First-principles data

## rock-salt TiC (space group Fm-3m), P substituting for C, 1 in 16
DFT-LDA results
DOS near E<sub>F</sub> (about ±0.4 eV): 0.192 states/eV per atom